First-principles data

crystal; functional; remark; result
Cu(111) (Fm-3m)/LaPd3(111) (Pm-3m); r²SCAN+rVV10; -; "W_sep 2.81 J m⁻²; shortest interfacial contact distance 2.47 angstrom; Φ(Cu) − Φ(LaPd3) 1.17 eV"
FeSn(0001) (P6/mmm)/GaN(10-10) (P6_3mc); r²SCAN+rVV10; this method failed a lab check: work of separation; W_sep 2.09 J m⁻²